Calculations on an In atom (neighbours O at 2.07, 2.09, 2.09, 2.16 and 2.59 Å; nearest metal Ga at 3.04 Å; 1.97 Å from the defect) at an O vacancy (charge +1; the missing O was bonded to 1 In and 2 Ga; nearest metals Ga at 1.8 Å, In at 2.0 Å, Ga at 2.2 Å, Zn at 3.0 Å and In at 3.2 Å) in amorphous In-Ga-Zn oxide (In:Ga:Zn = 2:3:1) with HSE06 on r2SCAN geometries (remark: not checked against measurements; a learned potential made the glass; this method's Ga and In couplings were 30 to 70% too small in two measured radicals; the isotropic part lacks core polarization; this form is never the stable one in HSE06) yield an isotropic ¹¹⁵In hyperfine coupling of 835 MHz, a principal ¹¹⁵In hyperfine value (smallest in size) of 785 MHz, a principal ¹¹⁵In hyperfine value (middle in size) of 791 MHz and a principal ¹¹⁵In hyperfine value (largest in size) of 929 MHz.